When interstitial F in alpha-tellurium dioxide (space group P4₁2₁2) is calculated with HSE06 hybrid DFT, the distance from the F atom to its nearest neighbour, Te (charge +1) is 1.84 Å and the distance from the F atom to its nearest neighbour, Te (charge -1) is 2.25 Å.